formula; space group; theory; DOS within ~0.2 eV of E_F [states/eV per atom]; spin polarization ratio near the Fermi energy [%]; maximum spin magnetic moment on a single atom [μ_B]
CrMn3P4; #6; HISS; 0.305; -31.70; 2.866